Computed values

Crystal  System  Functional  Remark  Shift in aluminum 2p3/2 binding energy from that of aluminum bonded to O and 2 C in dimethylaluminium isopropoxide vapour [eV]  Initial-state part of the Al 2p3/2 shift (relative to Al bonded to O and 2 C in gaseous AlMe2(OiPr)) [eV]  Final-state (screening) part of the Al 2p3/2 shift (relative to Al bonded to O and 2 C in gaseous AlMe2(OiPr)) [eV]
bare non-crystalline InGaZnO4  Al atom (bonded to O and 2 C, and to O of the surface) of intact adsorbed AlMe2(OiPr), adsorption density 0.86 nm⁻²  r²SCAN ΔSCF on r²SCAN+rVV10 geometries  not checked against measurements; one small patch, and a learned potential made the glass  -0.87  0.26  -1.13